Calculated properties

DFT-HSE06 gives the point defect Se_Cd in Cd8Te7Se (F-43m) (site 16e at 0.13 0.13 0.13) (remark: further charges may be stable) a transition level above valence band (+2/+1) of 0.12 eV, a transition level below conduction band (+2/+1) of 1.28 eV, a transition level above valence band (+1/0) of 0.29 eV and a transition level below conduction band (+1/0) of 1.12 eV.